optB88-vdW//rev-vdW-DF2 run on Ti(NH₃)I₂(ad) → Ti(NH₂)(HI)I(ad) on TiN(100) (N/Ti-terminated) (remark: this method puts whole depositions too far uphill) finished: Δ_rE for separately adsorbed species = 1.13 eV
r2SCAN+rVV10 run on Si(110)-H surface (one H on each top Si atom) at an adsorbed HCl coverage of 0.8 per nm², 1.25 nm² cell (remark: a rebuilt layer, which a real surface needn't reach; from a provisional projection) finished: average H–Si ICOHP of added H bonded to 1 Si = -6.10 eV, mean H-Si bond order (ICOBI) for added H bonded to 1 Si = 0.89
HSE06 run on N vacancy near the SiO₂/Si₃N₄ interface, 4.6 Å into the amorphous Si3N4 from interface 1, at a site bonded to 3 Si (remark: one site in one model; the glass itself may hold the carrier; this method missed its lab check) finished: -1/-2 CTL referenced to the VBM of amorphous Si₃N₄ = 3.86 eV, trap level (-1/-2) below E_C of a-Si₃N₄ = 0.58 eV, -1/-2 CTL referenced to the VBM of amorphous SiO₂ = 6.27 eV, trap level (-1/-2) below E_C of a-SiO₂ = 1.20 eV
HSE06 run on interstitial oxygen in amorphous indium gallium zinc oxide (In:Ga:Zn = 2:1:3), at a site where it rests at charge 0 as a peroxide ion, with O bonded to Ga at 1.91 Å, In at 2.38 Å, and O bonded to Zn at 2.01 Å, Zn at 2.02 Å, Zn at 2.15 Å (remark: a learned potential made the glass; not checked against measurements, and a related check on crystals missed; a single hole may be bound too weakly; one site in one model; includes a lasting rearrangement of the glass) finished: effective U of the defect = -1.21 eV
harmonic transition-state theory on r2SCAN+rVV10//rev-vdW-DF2 run on CH₂C(O)CHCHCHC* + O* → CH₂C(O)CCHCHC* + OH* step on the (211) surface of Rh (remark: the same calculation in rev-vdW-DF2 missed its lab check on barriers; the slab's lower magnetic state isn't used) finished: log10 of the forward rate constant in s⁻¹ at 200 °C, per site at unit coverages = 2.1, log10 of the forward rate constant in s⁻¹ at 300 °C, per site at unit coverages = 4.0, log10 of the forward rate constant in s⁻¹ at 400 °C, per site at unit coverages = 5.3, common logarithm of the rate constant of the back reaction in s⁻¹ per site, at 300 °C and unit coverages = 0.0
ωB97M-V//r2SCAN+rVV10 run on amorphous HfO₂ with 6.7 OH/nm², tetrakis(dimethylamido)hafnium adsorbed on a full inhibitor layer of (diethylamino)trimethylsilane (bound by SiMe3(NEt2) + H* → SiC3H9* + C4H11N; 2.5 per nm²), 1.19 nm² cell (remark: not checked against measurements; one patch of a glass that a learned potential made) finished: E_ads of the molecule (negative = bound) = -1.02 eV
PBEsol run on C_O in the TiN(001)/m-HfO₂(010)/TiN(001) stack with 7.5 excess O per nm², 1.0 Å from the electrode's outer plane at interface 1, at a site bonded to 1 Hf + 1 Ti, 9.4×10¹³ per cm² (remark: one site in one model; the defect moves or rebonds away from this site) finished: defect-to-electrode electron transfer (Bader charge analysis) = 1.11, charge state of the C atom by Bader charge partitioning = 0.26 e
r2SCAN ΔSCF on r2SCAN+rVV10 geometries run on Ru(0001)-(2×2) with 0.25 ML of O in hcp sites, C atom (bonded to H and 2 N) of intact adsorbed imidazole, coverage 0.99 per nm² (remark: its lab check passed, but had no case like this) finished: binding energy E_b of the carbon 1s level with respect to the Fermi energy after calibration to one experimental line = 286.00 eV
r2SCAN + T-matrix and Boltzmann transport run on InP, H_P defect, neutral, H relaxed off the site, like an interstitial beside a vacancy, 1e20 defects/cm³ (remark: this method missed its lab check) finished: relative lowering of the 300 K lattice thermal conductivity = 73 %, additional thermal resistivity at 300 K = 41 m K/kW
r2SCAN+rVV10 run on β-Si₃N₄(0001) surface with OH and NH densities of 6.0 and 6.0 nm⁻², respectively, reaction O-H* + Hf(MeCp)2Me2 → O-Hf(MeCp)Me2* + MeCpH (Hf(MeCp)2Me2 = dimethylbis(methylcyclopentadienyl)hafnium), 1.50 nm² cell (remark: this method missed its lab check on barriers; a lower path may exist; the slab has a lower form) finished: activation energy from the adsorbed state = 1.73 eV, transition-state energy relative to the separated reactants = 0.93 eV
transition-state theory on RPBE//r2SCAN+rVV10 run on monoclinic ZrO₂(-111) with a bridging hydroxyl coverage of 4.5 OH/nm², reaction O-Zr(NEtMe)3* + H2O → O-Zr(NEtMe)2(OH)* + HNEtMe (co-reactant's ligand exchange; following O-H* + Zr(NEtMe)4 → O-Zr(NEtMe)3* + HNEtMe; the grafted Zr is bonded to two O of the surface), 1.33 nm² cell (remark: r2SCAN+rVV10 missed its lab check on barriers; the barrier may be largely the molecule's release from another site) finished: log10 of the gas-surface reaction rate in s⁻¹ per free site at a reactant gas pressure of 1 Torr and 200 °C = -0.8, log10 of the gas-surface reaction rate in s⁻¹ per free site at a reactant gas pressure of 1 Torr and 300 °C = -0.4, log10 of the gas-surface reaction rate in s⁻¹ per free site at a reactant gas pressure of 1 Torr and 400 °C = -0.1, log10 of the surface reaction rate constant in s⁻¹, starting from the adsorbed state, at 100 °C = 5.1, log10 of the surface reaction rate constant in s⁻¹, starting from the adsorbed state, at 200 °C = 6.7, log10 of the surface reaction rate constant in s⁻¹, starting from the adsorbed state, at 300 °C = 7.8
r2SCAN+rVV10 run on 3-atom Al cluster on bare NiSi(010), in the setting Pnma, whose b is the shortest axis, lowest form found, including any reaction with the surface (remark: this method missed its lab check; may include a change of the surface itself; it reacts with the surface, and a lower structure may well be missing; the thin slab distorts; the surface is metastable, as it has a lower form) finished: binding energy per atom relative to isolated adatoms (positive = bound) = -0.14 eV, E_f/atom, referenced to the bulk metal = -0.63 eV, E_b/n relative to isolated gas-phase atoms (positive = bound) = 4.37 eV